DFT results

WAu2 (space group Cmcm) / WC / electronic DOS in a window of about ±0.4 eV centered on the Fermi energy 0.749 states/eV per atom
Co5NiS8 (space group F-43m) / r2SCAN+rVV10 / electronic DOS in a window of about ±0.4 eV centered on the Fermi energy 0.586 states/eV per atom
Li2MnZrSe4 (space group P2/m) / r2SCAN (remark: not the ground state) / electronic DOS in a window of about ±0.4 eV centered on the Fermi energy 0.101 states/eV per atom / spin polarization near the Fermi level 58.49 % / largest on-site spin moment 4.511 μ_B
Ba4Ni (space group Fdd2), neutral interstitial O atom (O_i), 30-atom host supercell / r2SCAN / electronic DOS in a window of about ±0.4 eV centered on the Fermi energy 0.927 states/eV per atom
Zr2Ag2Si3Ge (space group P-4m2) / SOGGA / electronic DOS in a window of about ±0.4 eV centered on the Fermi energy 0.403 states/eV per atom
Mg4PtSn (space group R-3m), substitutional In impurity at the Mg site (In_Mg) (10-fold site), 6.25% In doping / mBEEF (remark: doubtful: the k-mesh, or the interpolation on it, may be too coarse) / electronic DOS in a window of about ±0.4 eV centered on the Fermi energy 0.353 states/eV per atom
Sc2WRh9 (space group P4/mmm), substitutional Nb impurity at the W site (Nb_W), substitution level 1/4 / HSE06 / electronic DOS in a window of about ±0.4 eV centered on the Fermi energy 0.572 states/eV per atom
Zr2TiMo3N6 (space group P312), neutral vacancy on the Mo sublattice (V_Mo) (site 1 of 3), 36-atom host supercell / r2SCAN / electronic DOS in a window of about ±0.4 eV centered on the Fermi energy 0.315 states/eV per atom
Mg2Pt9Ga (space group P4/mmm), neutral vacancy on the Pt sublattice (V_Pt) (site 2 of 4), 24-atom host supercell / WC / electronic DOS in a window of about ±0.4 eV centered on the Fermi energy 0.701 states/eV per atom
Ta4SiC2 (space group Cmcm), neutral H interstitial, 42-atom cell / PBEsol / electronic DOS in a window of about ±0.4 eV centered on the Fermi energy 0.371 states/eV per atom
Ba2Mg3Al (space group R-3m), neutral vacancy on the Mg sublattice (V_Mg), 24-atom host supercell / r2SCAN / electronic DOS in a window of about ±0.4 eV centered on the Fermi energy 0.768 states/eV per atom
Y2IrNi (space group P4/mmm), neutral antisite Ir on the Y sublattice (Ir_Y), 32-atom host supercell / PBEsol / electronic DOS in a window of about ±0.4 eV centered on the Fermi energy 0.662 states/eV per atom
Mg3Ag7Ga2 (space group I4/mmm) / BLYP / electronic DOS in a window of about ±0.4 eV centered on the Fermi energy 0.264 states/eV per atom
La6RhP2S3 (space group C2/m), neutral La vacancy (next to 2 P, 1 Rh and 3 S), 36-atom cell / HISS / electronic DOS in a window of about ±0.4 eV centered on the Fermi energy 0.354 states/eV per atom
L12 Pt3Sn (space group Pm-3m), substitutional W impurity at the Sn site (W_Sn), substitution level 1/8 / PBEsol / electronic DOS in a window of about ±0.4 eV centered on the Fermi energy 0.467 states/eV per atom
Pt2Pd9Ag (space group P4/mmm), neutral antisite Ag on the Pd sublattice (Ag_Pd) (site 4 of 4), 24-atom host supercell / r2SCAN-L / electronic DOS in a window of about ±0.4 eV centered on the Fermi energy 1.438 states/eV per atom
TaMo3Se6Te2 (space group P-6m2) / rVV10 / electronic DOS in a window of about ±0.4 eV centered on the Fermi energy 0.284 states/eV per atom / polycrystalline shear modulus in the Voigt-Reuss-Hill approximation 19.45 GPa / Hill Young's modulus E_H 50.82 GPa / elastic stiffness constant C11 98.72 GPa / elastic stiffness constant C12 54.90 GPa / elastic stiffness constant C13 16.85 GPa
MgLaCuGa (space group F-43m) / optPBE-vdW / electronic DOS in a window of about ±0.4 eV centered on the Fermi energy 0.448 states/eV per atom
Ca5Zn3 (space group Fmmm) / TASK / electronic DOS in a window of about ±0.4 eV centered on the Fermi energy 0.709 states/eV per atom
IrPd3Ni4Si8 (space group Cm), neutral Pd self-interstitial (Pd_i), 32-atom host supercell / LDA / electronic DOS in a window of about ±0.4 eV centered on the Fermi energy 0.290 states/eV per atom
ZrNb3V8 (space group P3m1) / PBEsol / electronic DOS in a window of about ±0.4 eV centered on the Fermi energy 1.145 states/eV per atom
HfWRuC (space group P-6m2), neutral vacancy on the Ru sublattice (V_Ru) (next to 6 Hf and 6 Ru), 32-atom host supercell / PBEsol / electronic DOS in a window of about ±0.4 eV centered on the Fermi energy 0.562 states/eV per atom
Ta7W5 (space group Cmmm), neutral vacancy on the Ta sublattice (V_Ta) (next to 7 Ta and 7 W), 24-atom host supercell / HSE06 / electronic DOS in a window of about ±0.4 eV centered on the Fermi energy 0.720 states/eV per atom
Cu3AsS4 (space group P-43m) / PBEsol / electronic DOS in a window of about ±0.4 eV centered on the Fermi energy 0.386 states/eV per atom